Calculated properties

formula & space group & functional & ω$_p$,intra [eV] \\
\hline
SrIn$_2$ & P6$_3$/mmc & r²SCAN+rVV10, from the optical spectrum & 1.70 \\